Calculations on a neutral Mg vacancy (VMg) (site 3 of 3) in ordered Mg0.75Zn0.25F2 in Pmmm, #47 (36-atom supercell) with r2SCAN0 (remark: doubtful) yield a net magnetic moment of the simulation cell (spin only) of 2 Bohr magnetons.